Calculated properties

We ran GGA-PBEsol on rutile-structured TiO2 with 1 aluminum substituted for titanium and 1 interstitially incorporated hydrogen per 8 formula units (lowest-energy arrangement considered, (101) film with in-plane lattice parameters fixed to those of MoO2, SG P1) (remark: not checked against measurements; for one orientation of the dopants; the film keeps a shear from its dopants' order) and found that its εin-plane imposed through the basal lattice constant (tensile strain positive) is 5.64 % and its in-plane film strain due to the mismatch in c (positive if tensile) is -5.50 %.
We ran r2SCAN meta-GGA on an O atom (bonded to 3 In and 1 Zn; 2.68 Å from the defect) at an O vacancy with one H 3.7 Å away (charge +1; as H on metal; the missing O was bonded to 3 In and 1 Zn; the metals nearest to the vacant site are Zn at 1.6 Å, In at 2.1 Å, In at 2.6 Å, Zn at 3.0 Å and In at 3.0 Å) in amorphous phase of In-Ga-Zn-O with 5:1:3 cation stoichiometry (remark: such values missed their lab check; a learned potential made the glass) and found that its ¹⁷O C_Q is 1.71 MHz and its electric field gradient asymmetry parameter is 0.67.
We ran r2SCAN+rVV10//rev-vdW-DF2 on the surface reaction SiFCH3(a) → CH3(a) + SiF(a) on ZrSi2(021) terminated by Si (cell with c < a < b) (remark: the same calculation in rev-vdW-DF2 missed its lab check) and found that its energy barrier for the surface reaction from the adsorbed initial state is 1.42 eV.
When interstitial H in non-crystalline In2O3 (structure 4, 180 atoms per cell) is calculated with r2SCAN + transition-state theory (remark: a learned potential made the glass; the activation energy is too high, to judge by measurements), the base-10 logarithm of the diffusivity prefactor D0 in cm²/s in the +1 charge state, 100–400 °C is -1.0.
When Si on Al's site near the interface of amorphous Al2O3 on amorphous SiO2 (0.1 Å into the amorphous Al2O3 from interface 2, at a site bonded to 4 O) is calculated with r2SCAN meta-GGA (remark: one site in one model; the glass itself may hold the carrier; includes a wider rearrangement of the stack; not converged with the cell's size; the same calculation in HSE06 missed its lab check), the (+1/-1) charge transition level above the VBM of amorphous Al2O3 is 3.59 eV.
We ran HSE06 hybrid DFT on C on N's site with added H near the interface of Al2O3 on GaN(0001) (4.1 Å into the GaN from its (0001) gallium-face interface with Al2O3 (interface 1)) (remark: one site in one model; this method missed its lab check) and found that its isotropic C-13 HFC of the atom with the most spin, q = +1 is 45.2 MHz.
We ran RPBE on a single Pt adatom on bare TiC(100) (remark: the same calculation in r2SCAN+rVV10 missed its lab check on barriers) and found that its adatom migration barrier for hopping in the most favorable direction is 0.411 eV.
We ran r2SCAN meta-GGA on Ir diffusion by exchange with a vacancy in RuTi (space group #221) (on the Ru sublattice, in a pair with one Ru vacancy) (remark: not checked against measurements; an upper bound; activation energies built on it missed their lab check) and found that its migration barrier in all three dimensions is 4.96 eV and its highest saddle-point energy for solute jumps, relative to the most stable solute–vacancy pair is 4.33 eV.